First-principles data

Calculations on a shorted capacitor of tetragonal (P4mm) PbZr0.5Ti0.5O3 (001) between O-ended IrO2(101) electrodes (11 cation planes thick, ending in (Zr,Ti)O2, ordered alloy, rutile IrO2 strained to fit the film, abrupt single-domain model, planes counted from the interface that the polarization points away from) with r2SCAN+rVV10 (remark: not checked against measurements; the electrode is strained by up to 5.9%; an electrode reconstructed) yield a mean net Bader charge on the cations of cation layer 7 of 2.47 e, a mean net Bader charge on the cations of cation layer 8 of 1.40 e, a mean net Bader charge on the cations of cation layer 9 of 2.47 e, a mean net Bader charge on the cations of cation layer 10 of 1.36 e and a mean net Bader charge on the cations of cation layer 11 of 2.43 e. Calculations on a shorted MFM stack of HfN(110)/o-Hf₀.₅Zr₀.₅O₂(001) (Pca21)/HfN(110) (8 cation planes thick, ordered alloy, rock-salt HfN strained to fit the film, abrupt single-domain model, polarization counted from cubic fluorite, planes counted from the interface that the polarization points away from) with r2SCAN+rVV10 (remark: not checked against measurements; the electrode is strained by up to 5.1%) yield a mean net Bader charge on the cations of cation layer 7 of 2.61 e and a mean net Bader charge on the cations of cation layer 8 of 2.26 e. With r2SCAN+rVV10, we obtain for a shorted capacitor of polar (Pca21) ZrO2 (001) between Ti-ended TiN(111) electrodes (8 cation planes thick, rock-salt TiN strained to fit the film, abrupt single-domain model, polarization counted from cubic fluorite, with 1/2 O removed and 1/2 F added for each outermost cation at its top interface, polarized away from the top interface, planes counted from the interface that the polarization points away from) (remark: not checked against measurements) a mean net Bader charge on the cations of cation layer 7 of 2.63 e and a mean net Bader charge on the cations of cation layer 8 of 1.90 e.